Task: estimate the r²SCAN molecular dynamics result for the recoil ejection of AlF from the surface of F-modified Al(110) (6.7 F nm⁻² added to the bare surface) (AlF kicked as a unit along the outward surface normal, shared ligands included, bound by 7 Al-Al and 1 F-Al bonds, Al 3.85 Å below the topmost atom, 0.90 nm² supercell, T = 0 K, one 4.446 eV recoil trajectory).
Answer: net restoring force F acting on the recoiling AlF at 13.79 fs 2.49 eV/Å, net restoring force F acting on the recoiling AlF at 26.03 fs 3.08 eV/Å, net restoring force F acting on the recoiling AlF at 47 fs 1.93 eV/Å, net restoring force F acting on the recoiling AlF at 79.69 fs 0.83 eV/Å, net restoring force F acting on the recoiling AlF at 128.72 fs -0.25 eV/Å and net restoring force F acting on the recoiling AlF at 171.22 fs 0.29 eV/Å